formula	case	theory	remark	result
a free-standing (-111) film of 6 cation layers cut from monoclinic (P21/c) Hf0.5Zr0.5O2	Hf and Zr in alternate planes, with 2 H2O taken up on each face, doped with 2 Gd for Hf and 1 O vacancy per 44 Å² cell, dopants in the outermost cation layer at the face with the higher vacuum level before doping	r²SCAN+rVV10	not checked against measurements	energy of solution of bixbyite Gd₂O₃ with formation of monoclinic HfO₂ -0.225 eV per Gd
freestanding (001)-oriented antipolar Pbca ZrO₂ thin film with a thickness of 6 cation layers	hkl for a 10.1 × 5.3 × 5.1 Å cell, bare, 2 × (Zr → Gd) and 1 V_O per 53 Å² cell, dopants mid-slab	r²SCAN on r²SCAN+rVV10 geometries	not checked against measurements; the doped film is only metastable; includes a rearrangement of a face	energy of solution of bixbyite Gd₂O₃ with formation of monoclinic ZrO₂ 0.266 eV per Gd; unsigned change in vacuum-level step relative to the undoped film 0.42 eV